compound	symmetry	system	method	remark	result
cation-deficient wurtzite Zn0.67Mg0.33O with 4.17% of cation sites vacant to compensate Ti on 4.17% of cation sites	-	no applied stress, one quasirandom Zn28Mg16Ti2O48 supercell, single-domain homogeneous reversal by way of the h-BN-type structure	DFT (LDA)	the same calculation in r2SCAN+rVV10 missed its lab check; real films switch at far lower fields	intrinsic coercive field for forward switching, from the steepest slope of the energy path 3.6 MV/cm; intrinsic coercive field from max. dE/dP along the path, backward switching 6.0 MV/cm
ZnS	F-43m	Cl on S's site at the S core of the 30° Shockley partial, Burgers vector 1/6⟨112⟩, line along ⟨110⟩, glide plane (111), core structure: glide set, unreconstructed, one defect per 15.2 Å of line	DFT-r2SCAN	-	dNN(Cl) at the dislocation core, q = +1 2.38 Å; q_Löwdin(Cl) at the dislocation core, defect charge q = +1 -0.63 e; distance of the lowest-energy site from the dislocation core centre, charge state +1 0.5 Å; ΔV/V (Voronoi) of its most favorable site in the clean core (q = +1) 10.1 %
amorphous In-Ga-Zn oxide (In:Ga:Zn = 1:4:1)	-	O atom (of a hydroxyl; neighbours Ga at 2.01 Å (which has 5 O), Ga at 2.12 Å (6 O), In at 2.26 Å (5 O); H at 0.989 Å; 0.99 Å from the defect) at interstitial H (charge +1; as a hydroxyl; nearest metals Ga at 2.4 Å, Ga at 2.5 Å, Ga at 2.6 Å, Ga at 2.6 Å and In at 2.7 Å), 1 eV broadening, energy scale calibrated to ZnO's measured peak	r²SCAN with half a core hole	such values missed their lab check; a learned potential made the glass	onset energy of the oxygen K-edge NEXAFS spectrum at the 0.25 Mb level 533.89 eV; O K-edge XAS centroid (528–548 eV) 540.46 eV; 1st peak energy in O K-XANES (of 3 peaks) 537.7 eV; O K-edge absorption peak energy (2nd of 3 peaks) 541.1 eV; O K-edge absorption peak energy (3rd of 3 peaks) 543.1 eV
bare Cu(110) surface	-	O atom (in CO; bonded to C) of the adsorbed product of the step CoCp(CO)2 → Co(C5H5)(CO)* + CO*, adsorbed at an areal density of 0.93/nm²	r²SCAN+rVV10	the product may have lower forms	oxygen–carbon bond length 1.14 Å; height h above the top non-H atom of the adsorbate-free slab 3.0 Å
amorphous ternary oxide containing gallium and zinc in a mole ratio of 1 to 2	-	Zn atom (with a share of the trapped electrons; neighbours O at 2.01, 2.14 and 2.19 Å; nearest metal Zn at 2.46 Å; 1.97 Å from the defect) at an O vacancy (charge 0; the missing O was bonded to 4 Zn; nearest metals Zn at 1.7 Å, Zn at 1.8 Å, Zn at 2.0 Å, Zn at 3.1 Å and Zn at 3.3 Å)	LAK on r²SCAN geometries	such values missed their lab check; a learned potential made the glass	C_Q(⁶⁷Zn) 31.3 MHz; quadrupole asymmetry parameter η 0.69
Zr monomer at an A step (square microfacet) on Os(0001)	-	-	transition-state theory on PBEsol with r²SCAN+rVV10's prefactor	the same calculation in r2SCAN+rVV10 missed its lab check on barriers	rate constant k(25 °C) per path for hops along the step's lower edge 1.4 s⁻¹; rate constant k(100 °C) per path for hops along the step's lower edge 430 s⁻¹; rate constant k(250 °C) per path for hops along the step's lower edge 290000 s⁻¹; rate constant k(400 °C) per path for hops along the step's lower edge 1.1e+07 s⁻¹
pre-reaction complex for the gas-phase abstraction reaction Ta(CH3O)5 + NH2 → Ta(CH3O)4(HCHO) + NH3	-	multiplicity: doublet	ωB97X-D3(BJ)	-	entropy change from the isolated reactants at 298 K and 1 bar -146.6 J/(mol K); Ta···N separation in the additional bonding contact between the reactants 2.27 Å; order of the additional tantalum-nitrogen bond between the two reacting species from Mayer analysis 0.46; O···N separation in the additional bonding contact between the reactants 2.34 Å; order of the additional oxygen-nitrogen bond between the two reacting species from Mayer analysis 0.20; net Hirshfeld charge on the first reactant moiety -0.11 e
HfZrO4	Pc	complex formed by scandium replacing hafnium and lanthanum replacing zirconium, polar orthorhombic phase, Hf and Zr in alternate (001) planes, charge -1, spin 1/2, about C1 symmetry, nucleus: O with 1 O at 2.09 Å, 1 Sc at 2.09 Å, 1 Zr at 2.09 Å and 1 La at 2.31 Å, with the most spin	DFT-HSE06	this charge is never the stable one	p-projected spin magnetization within the atom's PAW sphere 0.472 electrons